DFT results

[r2SCAN molecular dynamics] α-cristobalite SiO₂ (101) face, 4.9 single silanols per square nanometre, after adding 4.9 HCl units per square nanometre, recoil ejection of HCl from the surface, HCl given 0.6858 eV along the outward surface normal as one unit, without covalent bonds to the substrate, H 0.34 Å beneath the top atom, 1.63 nm² cell, T = 0 K, one MD run: force pulling the HCl back (at 28.3 fs) = 0.24 eV/Å, force pulling the HCl back (at 56.8 fs) = 0.25 eV/Å, force pulling the HCl back (at 89.8 fs) = 0.20 eV/Å, force pulling the HCl back (at 128.8 fs) = 0.16 eV/Å, force pulling the HCl back (at 170.8 fs) = 0.12 eV/Å, force pulling the HCl back (at 220.3 fs) = 0.10 eV/Å